First-principles data

crystal & space group & case & method & remark & result \\
\hline
β-Si3N4 & - & technetium substituting for silicon, global-minimum configuration found for each charge state & HSE & not checked against measurements & relaxation volume of the defect with charge -1, electron chemical potential at the VBM 8.3 Å^3; charge-state -1 relaxation volume, Fermi level pinned to the conduction band edge 6.1 Å^3; biaxial strain coefficient of the formation energy ((001) plane, tensile strain positive) in charge state -1, Fermi energy at the valence-band maximum -147 meV/%; lowest slope of formation energy vs. tensile strain among defect orientations, uniaxial stress along [100], charge -1, Fermi level at the valence band maximum -120 meV/%; maximum strain derivative of the defect formation energy over orientations, uniaxial tension along [100], charge state -1, Fermi level at the VBM -2 meV/% \\
zinc-blende SiGe & F-43m & vacancy of Si next to interstitial H, an ordered alloy, in its lowest form at each charge & HSE & not checked against measurements & relaxation volume of the defect with charge +1, electron chemical potential at the VBM -2.3 Å^3; charge-state +1 relaxation volume, Fermi level pinned to the conduction band edge -5.1 Å^3; biaxial strain coefficient of the formation energy ((001) plane, tensile strain positive) in charge state +1, Fermi energy at the valence-band maximum 16 meV/%; lowest slope of formation energy vs. tensile strain among defect orientations, uniaxial stress along [110], charge +1, Fermi level at the valence band maximum -40 meV/%; maximum strain derivative of the defect formation energy over orientations, uniaxial tension along [110], charge state +1, Fermi level at the VBM 55 meV/% \\
Ir & Fm-3m, No. 225 & substitutional niobium & r²SCAN & - & point-defect relaxation volume from a 216-site supercell calculation 2.9 Å^3; distance from the point-defect atom to the closest iridium atom 2.72 Å; Q_Bader(Nb), defect atom 1.64 e \\
β-Ga2O3 & C2/m, No. 12 & helium interstitial, in the most stable geometry along its diffusion pathway & r²SCAN & not checked against measurements & V_rel (q = 0) 5.0 Å^3 \\
zinc-blende AlAs & F-43m, No. 216 & boron interstitial, in the most stable geometry along its diffusion pathway & GGA-PBEsol & a rival form or path lies close; not checked against measurements & relaxation volume of the defect with charge +1, electron chemical potential at the VBM 17.6 Å^3; charge-state +1 relaxation volume, Fermi level pinned to the conduction band edge 13.9 Å^3 \\
sapphire (Al2O3) & - & complex formed by nitrogen substituting for oxygen and nitrogen substituting for oxygen, global-minimum configuration found for each charge state & DD-r2SCAN & not checked against measurements & relaxation volume of the defect with charge +1, electron chemical potential at the VBM 5.5 Å^3; charge-state +1 relaxation volume, Fermi level pinned to the conduction band edge 13.6 Å^3 \\
Ta & Im-3m, No. 229 & substitutional chromium & r²SCAN & the same calculation in PBEsol missed its lab check & defect relaxation volume -4.2 Å^3; dE_f/dε for biaxial strain in the (110) plane, tension positive 50 meV/%; formation energy change per unit tensile strain under [100] uniaxial stress 13 meV/% \\
zircon-type HfSiO4 & - & fluorine substituting for oxygen, global-minimum configuration found for each charge state & r²SCAN & a doubtful state; not checked against measurements & relaxation volume of the defect with charge -1, electron chemical potential at the VBM 4.9 Å^3; charge-state -1 relaxation volume, Fermi level pinned to the conduction band edge 0.9 Å^3; biaxial strain coefficient of the formation energy ((001) plane, tensile strain positive) in charge state -1, Fermi energy at the valence-band maximum 1 meV/%; lowest slope of formation energy vs. tensile strain among defect orientations, uniaxial stress along [100], charge -1, Fermi level at the valence band maximum -15 meV/%; maximum strain derivative of the defect formation energy over orientations, uniaxial tension along [100], charge state -1, Fermi level at the VBM 17 meV/% \\
3C-GaP & - & hydrogen interstitial, global-minimum configuration found for each charge state & r²SCAN & not checked against measurements & relaxation volume of the defect with charge -1, electron chemical potential at the VBM 2.3 Å^3; charge-state -1 relaxation volume, Fermi level pinned to the conduction band edge 5.4 Å^3; biaxial strain coefficient of the formation energy ((001) plane, tensile strain positive) in charge state -1, Fermi energy at the valence-band maximum -15 meV/%; lowest slope of formation energy vs. tensile strain among defect orientations, uniaxial stress along [110], charge -1, Fermi level at the valence band maximum -15 meV/%; maximum strain derivative of the defect formation energy over orientations, uniaxial tension along [110], charge state -1, Fermi level at the VBM 0 meV/% \\
wurtzite GaN & P63mc, No. 186 & cadmium substituting for gallium, global-minimum configuration found for each charge state & HSE & not checked against measurements & V_rel (q = 0) 8.7 Å^3; dE_f/dε for biaxial strain in the (001) plane, tension positive, q = 0 -142 meV/%; strain derivative of the defect formation energy for uniaxial stress along [100] (tensile strain positive), charge state 0, minimum over defect orientations -77 meV/%; strain derivative of the defect formation energy for uniaxial stress along [100] (tensile strain positive), charge state 0, maximum over defect orientations -34 meV/% \\
Si-I & - & complex formed by the oxygen interstitial and substitutional boron, global-minimum configuration found for each charge state & HSE & - & relaxation volume of the defect with charge -1, electron chemical potential at the VBM -6.1 Å^3; charge-state -1 relaxation volume, Fermi level pinned to the conduction band edge -3.3 Å^3; minimum dE_f/dε over defect orientations for biaxial tensile strain in the (001) plane, q = -1, EF at the VBM 38 meV/%; max. slope of formation energy vs. (001) biaxial tensile strain across orientational variants of the defect, q = -1, EF = VBM 52 meV/%; lowest slope of formation energy vs. tensile strain among defect orientations, uniaxial stress along [110], charge -1, Fermi level at the valence band maximum -35 meV/%; maximum strain derivative of the defect formation energy over orientations, uniaxial tension along [110], charge state -1, Fermi level at the VBM 79 meV/% \\
c-In2O3 & - & rhodium substituting for indium, global-minimum configuration found for each charge state & r²SCAN & not checked against measurements & relaxation volume of the defect with charge +1, electron chemical potential at the VBM -6.1 Å^3; charge-state +1 relaxation volume, Fermi level pinned to the conduction band edge -0.7 Å^3 \\